DFT results

S2Sc3 [R-3m]; r2SCAN; mean Bader charge (Sc) 1.09 e; mean Bader charge (S) -1.63 e
Ba2FeO6Os [R-3m]; r2SCAN+U; mean Bader charge (Ba) 1.62 e; mean Bader charge (Fe) 1.84 e; mean Bader charge (Os) 2.31 e; mean Bader charge (O) -1.23 e